crystal  symmetry  functional  refractive index at long wavelengths  electronic permittivity  refractive index at 589 nm  birefringence at long wavelengths  birefringence at 589 nm  Abbe number
tetragonal V2HfCaO8  I-4m2  r2SCAN shifted to the HSE06 gap  2.10  4.42  2.16  0.181  0.196  25